Simulation summary

With PBEsol, we obtain for gamma-P3N5 (No. 44) (-2.4% equibiaxial strain in (001)) a lowest optical phonon at the zone centre (negative if imaginary) of 266.1 cm⁻¹, a mean electronic relative permittivity of 5.284 and a long-wavelength refractive index (mean over directions) of 2.299.